Simulation summary

LiSr2AuO4 (space group #123), -2% biaxial strain in the (001) plane by TASK -> electron effective mass m* 1.51 mₑ
Cu2CdSiSeS3 (space group #1) by DFT (PBEsol) -> electron effective mass m* 0.15 mₑ
B5PAs4 (space group #160) by DFT (PBEsol) -> electron effective mass m* 0.30 mₑ
PbGe6Se3Te4 (space group R3m) by rev-vdW-DF2 -> electron effective mass m* 0.33 mₑ
ScCsSe2O8 (space group P-3m1) by MS2 -> electron effective mass m* 0.63 mₑ
C2HgN2Te2 (space group C2/m) by HSE06+D3 -> electron effective mass m* 0.51 mₑ
C8H2F4O4 (space group #12), at 4.5 GPa by DFT (r2SCAN) (remark: doubtful) -> electron effective mass m* 2.89 mₑ
C6H2B2Br2Se4 (space group #2), on the lattice of C6H2B2Cl2Se4 by HSE06+D3(BJ) (remark: doubtful) -> electron effective mass m* 1.46 mₑ
NaBaTiBiO6 (space group F-43m), +1% biaxial strain in the (001) plane, other dimensions held by SCAN+rVV10 (remark: doubtful) -> electron effective mass m* 0.34 mₑ
KLaSn2O6 (space group #123), -2.4% uniaxial strain along [100] by SCAN -> electron effective mass m* 0.24 mₑ
C4H8N2O2Se (space group #2) by DFT-LDA (remark: doubtful: the cell may not be fully relaxed) -> electron effective mass m* 3.43 mₑ
vacancy-ordered double perovskite Rb2SeBr6 (space group Fm-3m), +1.2% uniaxial strain along [111] by DFT-LDA (remark: doubtful) -> electron effective mass m* 0.43 mₑ
Pb3BeSSe3 (space group Cm) by DFT (PBEsol) -> electron effective mass m* 0.40 mₑ
ordered Cd0.4Zn0.6Se (space group #119), +2.4% biaxial strain in the (001) plane by r2SCAN+D3(BJ) -> electron effective mass m* 0.11 mₑ
GeSnO4 (space group C2) by DFT-LDA -> electron effective mass m* 0.48 mₑ
Hg3Mg5S7Se (space group P3m1), +2% biaxial strain in the (0001) plane by DFT (r2SCAN) -> electron effective mass m* 0.18 mₑ
Li4OBr2 (space group #139) by hybrid DFT (HSE06) -> electron effective mass m* 0.42 mₑ
LaClAt2 (space group #160), +3% biaxial strain in the (0001) plane by N12-SX -> electron effective mass m* 0.78 mₑ
Sb4TeSe3Cl4 (space group #156) by DFT-LDA -> electron effective mass m* 0.21 mₑ
GaAlBP3 (space group Cm), on the lattice of GaAlBAs3 by hybrid DFT (HSE06) (remark: doubtful) -> electron effective mass m* 0.31 mₑ
MgCdSi2As4 (space group #82) by DFT (PBEsol) -> electron effective mass m* 0.12 mₑ
BiSb3SeTe5, 2D sheet, +1% uniaxial strain in its plane, at right angles to a shortest lattice vector by DFT (r2SCAN) -> electron effective mass m* 0.12 mₑ
YOH (space group #216), on the lattice of LaOH by PBEsol+U+SOC -> electron effective mass m* 0.64 mₑ
YInOS2 (space group #129) by DFT (PBEsol) -> electron effective mass m* 0.98 mₑ
Sr2Te3 (space group #2) by hybrid DFT (HSE06) -> electron effective mass m* 0.21 mₑ
BaGa2P2O7 (space group #155), on the lattice of BaGa2B2O7 by LAK (remark: doubtful: a control may not isolate what it is meant to, or may not be quite as described) -> electron effective mass m* 1.61 mₑ
K2NiF4-type Sr2TiO4, +4.5% shear strain between [110] and [001] by hybrid DFT (HSE06) (remark: doubtful) -> electron effective mass m* 0.61 mₑ
C14H12N2O4 (space group #2) by rVV10 (remark: doubtful) -> electron effective mass m* 3.39 mₑ
CsCuF6 (space group R-3), +1.5% biaxial strain in the (10-10) plane by hybrid DFT (HSE06) -> electron effective mass m* 3.63 mₑ
GdCuO2 (space group R-3m) by DFT (r2SCAN) -> electron effective mass m* 0.62 mₑ
CaK2I4 (space group #12) by EV93 (remark: doubtful) -> electron effective mass m* 0.84 mₑ
wurtzite-stannite Cu2ZnGeS4 (space group Pmn21) by TASK -> electron effective mass m* 0.29 mₑ